Formula  Case  Functional  Remark  Segregation energy from the film's middle (negative if favorable) [eV per Sr]
a free-standing (001) film of 6 cation layers cut from monoclinic (P21/c) ZrO2  2×1 cell, bare, doped with 1 Sr for Zr and 1 O vacancy per 54 Å² cell, dopants in the second cation layer  LDA on r2SCAN+rVV10 geometries  the same calculation in r2SCAN+rVV10 missed its lab check; the doped film is only metastable with the dopants in the middle  -0.487